Computed values

According to PBEsol (partly with r2SCAN force constants) + T-matrix and Boltzmann transport, Cr_{C} in 3C-silicon carbide (space group F-43m, No. 216) (charge +1, 3 unpaired electrons, Cr relaxed off the site, like an interstitial beside a vacancy, no free-carrier scattering, 1e20 defects/cm³) (remark: the same calculation in r2SCAN missed its lab check on dopants that give free carriers; leaves out scattering by the defect's spin or reorientation) has a mean phonon-defect scattering rate from the mass change alone (2 THz) of 0.17 ns⁻¹, a mean phonon-defect scattering rate from the mass change alone (3 THz) of 1.0 ns⁻¹, a mean phonon-defect scattering rate from the mass change alone (4 THz) of 4.5 ns⁻¹, a mean phonon-defect scattering rate from the mass change alone (6 THz) of 61 ns⁻¹, a mean phonon-defect scattering rate from the mass change alone (8 THz) of 90 ns⁻¹ and a mean phonon-defect scattering rate from the mass change alone (12 THz) of 44 ns⁻¹.
According to HSE06 (partly with r2SCAN force constants) + T-matrix and Boltzmann transport, Li_{Ga} in monoclinic gallium(III) oxide (tetrahedral Ga site, charge -2, no free-carrier scattering, 1e20 defects/cm³) (remark: the same calculation in r2SCAN missed its lab check on dopants that give free carriers; the change in the bonds probably reaches beyond the atoms calculated; the longest shear waves are probably too slow) has a mean phonon-defect scattering rate from the mass change alone (1 THz) of 0.059 ns⁻¹.